{"formula": "Ru-Pt compound Ru5Pt", "sg": "#187", "xc": "DFT-PBEsol", "incompressibility [GPa]": 333}
{"formula": "orthorhombic perovskite GaO3Y", "xc": "MACE-MPA-0+D3(BJ) (machine-learned potential)", "incompressibility [GPa]": 188}
{"formula": "Mn-Ir-Sn compound MnIrSn", "sg": "#216", "xc": "DFT-r2SCAN", "incompressibility [GPa]": 129}
{"formula": "Ge2K2PbSe4", "sg": "#12", "xc": "MACE-MPA-0 (machine-learned potential)", "incompressibility [GPa]": 18}
{"formula": "Ni-Au-In compound NiAuIn4", "sg": "#123", "xc": "DFT-PBEsol", "incompressibility [GPa]": 86}
{"formula": "strontium cobalt nickel phosphide (SrCoNiP2)", "sg": "#119", "xc": "DFT-PBEsol", "incompressibility [GPa]": 87}
{"formula": "alpha-tellurium(IV) oxide", "xc": "DFT-PBEsol", "incompressibility [GPa]": 44, "experimental value": "bulk modulus 45 GPa (paratellurite, 298 K, adiabatic)"}
{"formula": "La-Ir-In-Ga compound La2Ir4InGa3", "sg": "#115", "xc": "PET-OMat-S (machine-learned potential)", "incompressibility [GPa]": 125}